First-principles data

Cd5Mg3Se2Te6 in R3m, no. 160, neutral Se-site vacancy (V_Se) (next to 4 Cd), 48-atom supercell, referenced to the pure elements
functional: PBE
remark: doubtful: it includes the strain energy of another functional's geometry
ΔEf: 2.21 eV

Si5P6O25 in R-3, no. 148, neutral O-site vacancy (V_O) (site 3 of 5), 36-atom supercell, referenced to the pure elements
functional: r2SCAN
remark: doubtful: it includes the strain energy of another functional's geometry
ΔEf: 5.51 eV

MoSi4C5 in P3m1, no. 156, neutral C-site vacancy (V_C) (site 5 of 5), 40-atom supercell, referenced to the pure elements
functional: MACE-MPA-0 (machine-learned potential)
ΔEf: 0.79 eV

ZrNi4Zn in F-43m, neutral Ni vacancy, 24-atom cell, from the pure elements
functional: LDA
remark: doubtful: it includes the strain energy of another functional's geometry
ΔEf: 1.84 eV

orthorhombic strontium hafnate in Pnma, no. 62, neutral H at an interstitial site (H_i), 40-atom supercell, referenced to the pure elements
functional: r²SCAN+D3(BJ)-ATM
remark: doubtful: it includes the strain energy of another functional's geometry
ΔEf: 3.25 eV

ordered Ta0.5Nb0.5N in Pmm2, no. 25, neutral Nb-on-Ta antisite (Nb_Ta) (site 1 of 2), 24-atom supercell, referenced to the pure elements
functional: PBEsol
ΔEf: -0.03 eV

WTaCSi in P-1, no. 2, neutral W-on-Si antisite (W_Si), biaxially strained by +1.2% in the (001) plane (ordered-cell indices), supercell of 24 atoms, chemical potentials of the pure elements
functional: PW91
remark: doubtful: it includes the strain energy of another functional's geometry
ΔEf: 2.35 eV

InGaPAs in P3m1, neutral In-on-Ga antisite (next to 1 As and 3 P), 32-atom cell, from the pure elements
functional: r²SCAN+rVV10
remark: doubtful: it includes the strain energy of another functional's geometry
ΔEf: 0.04 eV

spinel CdIn2O4 in Fd-3m, neutral Cd vacancy, 28-atom cell, from the pure elements
functional: r2SCAN
remark: doubtful: it includes the strain energy of another functional's geometry
ΔEf: 6.01 eV

ordered Sn0.125Si0.875 in Pm, no. 6, neutral Si-site vacancy (V_Si) (site 6 of 14), Sn-rich environment, 32 atoms per supercell
functional: PET-OMat-S (machine-learned potential)
ΔEf: 1.94 eV

GaBSb2 in R3m, no. 160, neutral Ga-site vacancy (V_Ga), 28-atom supercell, referenced to the pure elements
functional: LDA
remark: doubtful: it includes the strain energy of another functional's geometry
ΔEf: 0.65 eV

2H-molybdenum ditelluride in P6_3/mmc, no. 194, neutral Te self-interstitial (Te_i), Te-rich environment, 24 atoms per supercell
functional: MACE-MPA-0 (machine-learned potential)
remark: doubtful: it includes the strain energy of another functional's geometry
ΔEf: 2.38 eV

ordered Mg0.25Zn0.75O in P3m1, no. 156, neutral Mg-site vacancy (V_Mg), 32-atom supercell, referenced to the pure elements
functional: LDA
ΔEf: 8.72 eV

CrKP2S7 in C2, no. 5, neutral P-on-S antisite (P_S) (site 3 of 4), 33-atom supercell, referenced to the pure elements
functional: PBEsol
remark: doubtful: it includes the strain energy of another functional's geometry
ΔEf: 1.74 eV

BiSbSeTe2 in P-1, no. 2, neutral Se-site vacancy (V_Se), 30-atom supercell, referenced to the pure elements
functional: PBE+D4
remark: doubtful: it includes the strain energy of another functional's geometry
ΔEf: 2.06 eV

Sn2SSeTe2 in P3m1, no. 156, neutral Te-site vacancy (V_Te) (site 1 of 2), 24-atom supercell, referenced to the pure elements
functional: PBE+D3(BJ)
ΔEf: 0.63 eV

WMoS2Se2 in P1, neutral Se vacancy (site 2 of 4), 24-atom cell, from the pure elements
functional: r²SCAN+D3(BJ)
ΔEf: 3.09 eV

ordered MoS0.25Se1.75 in P3m1, no. 156, neutral H at an interstitial site (H_i), 36-atom supercell, referenced to the pure elements
functional: PET-OMat-S (machine-learned potential)
remark: doubtful: it includes the strain energy of another functional's geometry
ΔEf: 0.56 eV

c-silicon, neutral vacancy (V_Si), 54-atom supercell, referenced to the pure elements
functional: MACE-MPA-0 (machine-learned potential)
ΔEf: 2.58 eV
experimental value: Si (Fd-3m): vacancy formation energy = 3.6 eV (error 0.2 eV)

perovskite potassium nickel trifluoride, neutral K-site vacancy (V_K), 40-atom supercell, referenced to the pure elements
functional: r²SCAN+rVV10
ΔEf: 5.51 eV

Pt2HfSe6 in P-3m1, no. 164, neutral O at an interstitial site (O_i), 36-atom supercell, referenced to the pure elements
functional: MACE-MPA-0 (machine-learned potential)
remark: doubtful: it includes the strain energy of another functional's geometry
ΔEf: -0.93 eV

Cu4Hf3Ge2 in P-62m, no. 189, neutral C at an interstitial site (C_i), 27-atom supercell, referenced to the pure elements
functional: MACE-MPA-0 (machine-learned potential)
ΔEf: 0.30 eV

ZnHgCd2Te4 in I-4, no. 82, neutral Hg-on-Cd antisite (Hg_Cd) (site 1 of 2), 40-atom supercell, referenced to the pure elements
functional: SevenNet-l3i5 (machine-learned potential)
ΔEf: 0.60 eV

zinc-blende SiGe in F-43m, neutral Si vacancy, 32-atom cell, Si-rich
functional: LDA
remark: doubtful: it includes the strain energy of another functional's geometry
ΔEf: 3.05 eV